Compound & Space group & Theory & Result & experiment \\
\hline
beta-hafnium nitride iodide & - & r²SCAN+D4 & calculated density 8.47 g/cm^3; E$_{hull}$ (compound itself excluded from the hull) 53 meV atom⁻¹ & - \\
calcium monosilicide & Pnma, no. 62 & r²SCAN & calculated density 2.39 g/cm^3; E$_{hull}$ (compound itself excluded from the hull) 10 meV atom⁻¹; atomization energy per atom 3.97 eV/atom; density of states at the Fermi energy 0.33 per eV per atom & CaSi (Cmcm): density 2.39 g/cm³ \\
ThCr2Si2-type LuIr2Si2 & I4/mmm & r²SCAN+rVV10 & calculated density 12.88 g/cm^3; E$_{hull}$ (compound itself excluded from the hull) -72 meV atom⁻¹; atomization energy per atom 7.00 eV/atom; density of states at the Fermi energy 0.33 per eV per atom & - \\
BaMgCu$_4$ & P6/mmm, no. 191 & PBE & calculated density 5.75 g/cm^3; E$_{hull}$ (compound itself excluded from the hull) 50 meV atom⁻¹; atomization energy per atom 2.97 eV/atom; density of states at the Fermi energy 0.46 per eV per atom & - \\
Ta$_6$AsSe & P2$_1$/m, no. 11 & r²SCAN & calculated density 14.17 g/cm^3; E$_{hull}$ (compound itself excluded from the hull) 63 meV atom⁻¹; atomization energy per atom 6.98 eV/atom; density of states at the Fermi energy 0.42 per eV per atom & - \\
ordered Ba$_{0.75}$Ca$_{0.25}$Tb$_2$PdO$_5$ & I4/m, no. 87 & r²SCAN & calculated density 8.25 g/cm^3 & - \\
LaPtSb & F$\bar{4}$3m, no. 216 & r²SCAN & calculated density 9.47 g/cm^3; E$_{hull}$ (compound itself excluded from the hull) 43 meV atom⁻¹; atomization energy per atom 5.35 eV/atom & - \\
PtAlSi & F$\bar{4}$3m, no. 216 & r²SCAN & calculated density 8.52 g/cm^3; E$_{hull}$ (compound itself excluded from the hull) -30 meV atom⁻¹; atomization energy per atom 5.44 eV/atom; density of states at the Fermi energy 0.30 per eV per atom & - \\
Ga2TeSe & R3m & rev-vdW-DF2 & calculated density 5.13 g/cm^3; E$_{hull}$ (compound itself excluded from the hull) 29 meV atom⁻¹ & - \\
CaGeCl$_4$ & C2, no. 5 & vdW-DF-cx & calculated density 2.58 g/cm^3; E$_{hull}$ (compound itself excluded from the hull) 17 meV atom⁻¹ & - \\
CaTe$_3$O$_8$ & C2/c, no. 15 & r²SCAN & calculated density 5.66 g/cm^3; E$_{hull}$ (compound itself excluded from the hull) -29 meV atom⁻¹; atomization energy per atom 4.17 eV/atom & density 5.699 g/cm³ (carlfriesite, calculated from cell, X-ray) \\
Hf$_2$CuCd & P4mm, no. 99 & r²SCAN & calculated density 11.67 g/cm^3; E$_{hull}$ (compound itself excluded from the hull) 21 meV atom⁻¹; atomization energy per atom 4.58 eV/atom; density of states at the Fermi energy 0.22 per eV per atom & - \\